With r2SCAN meta-GGA, we obtain for spinel CoRh₂S₄ a maximum on-site magnetic moment of 2.11 μB, a μ_0M of 0.00 T and a lowest energy among non-FM spin configurations, referenced to FM of -101 meV per magnetic atom.

With r2SCAN meta-GGA, we obtain for Hf₄NiSi [P4/mcc] (remark: the magnetic order is undecided) a maximum on-site magnetic moment of 0.05 μB, a μ_0M of 0.05 T and an abs((N_↑ − N_↓)/(N_↑ + N_↓)) at E_F of 9 %.